Calculated properties

Formula	Case	Functional	Remark	E_TS − E_IS, with the adsorbed reactant as initial state [eV]
Ru(CO)4* dissociation into Ru(CO)3* and CO* on O-precovered Ru(0001) (7.9 O/nm²)	supercell area of 1.02 nm²	RPBE//rev-vdW-DF2	a ligand is bound by another atom than usual	0.10
reaction Rh(C2H4)2(acac)* → Rh(C2H4)(acac)* + C2H4* on Rh(111) precovered with 11.4 Al per nm²	1.57 nm² cell, acac: acetylacetonate	optB88-vdW//rev-vdW-DF2	the same calculation in rev-vdW-DF2 missed its lab check on clean surfaces' barriers; the surface itself rearranges; it may split as it lands; the layer has a lower arrangement that the search missed; the barrier may be far too high, as the path may not begin at the reactant's lowest pose; the search may have missed a lower arrangement of the layer	1.15